First-principles data

Compound	Symmetry	Method	Remark	Magnetic moment [μB per atom]
V5PdSb3	No. 193	r²SCAN	the magnetic order is undecided	0.51
Cs4(CN)Cl3	No. 39	r²SCAN	-	0.00
B46C13	No. 1	r²SCAN	-	0.00
K18BiP5	No. 8	r²SCAN+rVV10	-	0.00
CaAuAlO4	No. 14	r²SCAN	-	0.00
SrRu2S5	No. 2	r²SCAN	-	0.00
BiFe2TaO8	No. 44	r²SCAN+U	-	0.00
Ba3MnTa2O9 (barium manganese tantalate)	No. 164	r²SCAN+U	-	0.00
Ag2HfSiO5	Pnma	r²SCAN	-	0.00
Ge2MoN4	No. 74	r²SCAN	-	0.00
Hf2B	No. 140	r²SCAN	-	0.00
Sc2SbS5	No. 12	r²SCAN+rVV10	-	0.00